{"compound": "triclinic H12O4PtHfF12", "space_group": "P-1", "method": "r2SCAN+rVV10", "magnetic moment [μB/atom]": 0.00}
{"compound": "ZrCuSiAs-type MnLaAsO", "method": "r2SCAN", "formation energy [eV/atom]": -2.20}
{"compound": "tetragonal Mo4Ta5", "space_group": "I4/mmm", "method": "r2SCAN", "bulk modulus [GPa]": 233}
{"compound": "orthorhombic CuNi2Ti", "space_group": "Pmmn", "method": "r2SCAN+rVV10", "formation energy [eV/atom]": -0.33}